DFT results

Crystal & Case & Functional & Remark & Q$_{Bader}$ of Si (ground state) [e] & Bader atomic charge q(Si) in the core-hole final state, hole charge counted [e] \\
\hline
clean (100) surface of silicon with p(2×2) ordering of buckled dimers & surface Si atom (bonded to 3 Si, and to Ta of the adsorbate; 0.2 Å below the adsorbate-free surface's top heavy atom) beside reacted Ta(NMe2)5 (split into C6H18N3Ta (on Si) and 2 × C2H6N (on Si)), at a coverage of 0.85/nm² & r2SCAN on r2SCAN+rVV10 geometries & other products may be lower & -0.23 & -1.32 \\
dried amorphous SiO$_2$ surface with strained, exposed Si and a free OH density of 1.4 nm⁻² & surface Si atom (bonded to 3 O, and to Cl of the adsorbate; 1.5 Å below the adsorbate-free surface's top heavy atom) beside reacted HfCl4 (split into Cl3Hf (on O) and Cl (on Si)), at a coverage of 0.69/nm² & r2SCAN on r2SCAN+rVV10 geometries & one small patch, and a learned potential made the glass; the surface is metastable, as it has a lower form; other products may be lower & 3.17 & 3.25 \\